DFT results

| Crystal | System | Functional | Remark | log10 of an upper bound on the rate constant in s⁻¹ at 300 °C, in 100 Pa of N2 |
|---|---|---|---|---|
| gas-phase reaction Co(acac)2 → Co(acac)(CH3) + CH3C(O)CHCO | acac: acetylacetonate | transition-state theory on r2SCAN-D4//PBE0-D3(BJ) with Lindemann falloff | the same calculation in ωB97M-V missed its lab check on main-group rates; the saddle lies below the separated products; a bond opens before this saddle, over an unknown barrier | -6.2 |
| gas-phase reaction AlH2(acac) → AlH2 + acac | acac: acetylacetonate | a collision-limit estimate on CCSD(T)//PBE0-D3(BJ) with Lindemann falloff | not checked against measurements | -31.8 |
| gas-phase reaction CH3NHCCH → CHCNH + CH3 | - | a collision-limit estimate on ωB97M(2)//PBE0-D3(BJ) with Lindemann falloff | not checked against measurements | -8.7 |
| gas-phase reaction Al(N(CH3)2)2(hfac) → Al(N(CH3)2)2 + hfac | hfac: hexafluoroacetylacetonate | a collision-limit estimate on ωB97M(2)//PBE0-D3(BJ) with Lindemann falloff | not checked against measurements | -30.1 |
| gas-phase reaction Al(CH3CH(CH2)CH3)2I → Al(CH3CH(CH2)CH3)2 + I | - | a collision-limit estimate on CCSD(T)//PBE0-D3(BJ) with Lindemann falloff | not checked against measurements | -16.9 |
| gas-phase reaction SiI3OCH(CH2N(CH3)2)(CH3) → SiI2OCH(CH2N(CH3)2)(CH3) + I | - | a collision-limit estimate on ωB97M(2)//PBE0-D3(BJ) with Lindemann falloff | not checked against measurements | -6.5 |
| gas-phase reaction Al(EtCp)Cl2 → AlHCl2 + cyclo[C(CHCH3)CHCHCHCH] | - | transition-state theory on PBE0-D3(BJ) with Lindemann falloff | the same calculation in ωB97M-V missed its lab check on main-group rates; the saddle lies below the separated products; a bond opens before this saddle, over an unknown barrier | -4.1 |
| gas-phase reaction AlCp → Al + Cp | - | a collision-limit estimate on ωB97M(2)//PBE0-D3(BJ) with Lindemann falloff | not checked against measurements | -18.7 |
| gas-phase reaction tmeda → CH3N(CH3)CH2CH2 + N(CH3)2 | tmeda: tetramethylethylenediamine | a collision-limit estimate on PBE0-D3(BJ) with Lindemann falloff | not checked against measurements | -6.4 |
| gas-phase reaction Rh(cod)Cp → Rh(cod) + Cp | cod: 1,5-cyclooctadiene | a collision-limit estimate on ωB97M(2)//PBE0-D3(BJ) with Lindemann falloff | not checked against measurements; far from the other functionals | -19.2 |
| gas-phase reaction Cu(P(CH3)3)Cp → CuCp + P(CH3)3 | - | a collision-limit estimate on ωB97M-V//PBE0-D3(BJ) with Lindemann falloff | not checked against measurements; unsure, as CCSD(T) disagrees | 0.0 |
| the gas-phase reaction RhF3 → RhF2 + F | - | a collision-limit estimate on PBE0-D3(BJ) with Lindemann falloff | not checked against measurements | -9.8 |
| gas-phase reaction Rh(C2H4)2(acac) → Rh(C2H4)(acac) + C2H4 | acac: acetylacetonate | a collision-limit estimate on CCSD(T)//PBE0-D3(BJ) with Lindemann falloff | not checked against measurements | 2.5 |
| gas-phase reaction WOI → WI + O | - | a collision-limit estimate on CCSD(T)//PBE0-D3(BJ) with Lindemann falloff | not checked against measurements | -55.5 |
| gas-phase reaction HBr → Br + H | - | a collision-limit estimate on ωB97M-V//PBE0-D3(BJ) with Lindemann falloff | not checked against measurements | -25.1 |
| gas-phase reaction Al(CH3)2Br → Al(CH3)2 + Br | - | a collision-limit estimate on ωB97M-V//PBE0-D3(BJ) with Lindemann falloff | not checked against measurements | -24.2 |
| gas-phase reaction Al(CH3CH(CH2)CH3)I2 → AlI2 + CH3CH(CH2)CH3 | - | a collision-limit estimate on r2SCAN-D4//PBE0-D3(BJ) with Lindemann falloff | not checked against measurements | -6.5 |
| gas-phase reaction O3 → O2 + O | - | a collision-limit estimate on ωB97M-V//PBE0-D3(BJ) with Lindemann falloff | not checked against measurements; unsure, as CCSD(T) disagrees; spin-contaminated | 1.8 |
| the gas-phase reaction [CH3][N]1[SiH]2[N]([CH3])[C]12[CH3] → [CH3][N]1[SiH]2[N][C]12[CH3] + CH3 | - | a collision-limit estimate on ωB97M(2)//PBE0-D3(BJ) with Lindemann falloff | not checked against measurements | -7.4 |
| the gas-phase reaction Hhfac → hfac + H | Hhfac: hexafluoroacetylacetone (enol), hfac: hexafluoroacetylacetonate | a collision-limit estimate on r2SCAN-D4//PBE0-D3(BJ) with Lindemann falloff | not checked against measurements | -19.8 |
| gas-phase reaction Al(N(CH3)2)2(EtCp) → Al(cyclo[C(CHCH3)CHCHCHCH])(N(CH3)2) + HN(CH3)2 | - | transition-state theory on ωB97M-V//PBE0-D3(BJ) with Lindemann falloff | this method missed its lab check on main-group rates; the saddle lies below the separated products | -2.2 |
| gas-phase reaction NHNH → NHN + H | - | a collision-limit estimate on PBE0-D3(BJ) with Lindemann falloff | not checked against measurements | -12.3 |
| gas-phase reaction Hdmpd → dmpd + H | Hdmpd: 2,4-dimethyl-1,3-pentadiene, dmpd: 2,4-dimethylpentadienyl | a collision-limit estimate on CCSD(T)//PBE0-D3(BJ) with Lindemann falloff | not checked against measurements | -16.0 |
| gas-phase reaction Al(CH3CH(CH2)CH3)Br2 → Al(CH3CH(CH2)CH3)Br + Br | - | a collision-limit estimate on ωB97M-V//PBE0-D3(BJ) with Lindemann falloff | not checked against measurements | -21.7 |
| the gas-phase reaction CH2CHCHCH2 → CH2CHCCH2 + H | - | a collision-limit estimate on r2SCAN-D4//PBE0-D3(BJ) with Lindemann falloff | not checked against measurements | -18.0 |
| gas-phase reaction Al(acac)Cl2 → Al(CH3)Cl2 + CH3C(O)CHCO | acac: acetylacetonate | transition-state theory on ωB97M(2)//PBE0-D3(BJ) with Lindemann falloff | the same calculation in ωB97M-V missed its lab check on main-group rates; the saddle lies below the separated products; a bond opens before this saddle, over an unknown barrier | -12.3 |
| the gas-phase reaction Rh(EtCp)(cod) → Rh(EtCp) + cod | cod: 1,5-cyclooctadiene | a collision-limit estimate on CCSD(T)//PBE0-D3(BJ) with Lindemann falloff | not checked against measurements; the products need a change of spin | -14.0 |
| gas-phase reaction Al(CH2CHCH2)(CH3)2 → Al(CH3)2 + CH2CHCH2 | - | a collision-limit estimate on PBE0-D3(BJ) with Lindemann falloff | not checked against measurements | -6.3 |
| gas-phase reaction Rh(CH2CHCH2)(CO)2 → Rh(CO)2 + CH2CHCH2 | - | a collision-limit estimate on ωB97M(2)//PBE0-D3(BJ) with Lindemann falloff | not checked against measurements | -12.1 |
| gas-phase reaction Pt(acac)2 → Pt(acac)(CH3) + CH3C(O)CHCO | acac: acetylacetonate | transition-state theory on PBE0-D3(BJ) with Lindemann falloff | the same calculation in ωB97M-V missed its lab check on main-group rates; the saddle lies below the separated products; a bond opens before this saddle, over an unknown barrier | -6.0 |
| gas-phase reaction CHICO → CHCO + I | - | a collision-limit estimate on PBE0-D3(BJ) with Lindemann falloff | not checked against measurements | -7.7 |
| the gas-phase reaction WOCl → WO + Cl | - | a collision-limit estimate on r2SCAN-D4//PBE0-D3(BJ) with Lindemann falloff | not checked against measurements; spin-orbit coupling is treated only roughly; a ground state's spin is unsure | -34.3 |